DFT results

O-covered Mo(110) (0.50 ML, threefold sites, 2×1), C atom (bonded to 2 H, C and Ga; one of 3 alike) of intact adsorbed GaEt3, at a coverage of 0.89/nm² by r²SCAN ΔSCF on r²SCAN+rVV10 geometries (remark: its lab check passed, but had no case like this; at best metastable, as a reacted form is lower) → C 1s binding energy (referenced to the Fermi level, calibrated to one measured line) 283.02 eV
α-cristobalite SiO2(101) surface with 4.9 single silanol groups per nm², C atom (in C4H12NO3Si; bonded to 2 H, O and Si) of the adsorbed product of the step O-SiMe2(NMe2)* + O3 → O-SiMe(NMe2)(CH2-OOOH)* (earlier: SiMe2(NMe2)2 binds at O-H and loses NMe2 as HNMe2), at a coverage of 0.61/nm² by r²SCAN ΔSCF on r²SCAN+rVV10 geometries (remark: its lab check passed, but had no case like this; the product may have lower forms) → C 1s BE (vs. E_vac of the adsorbate-free surface, one-point calibration to experiment) 291.57 eV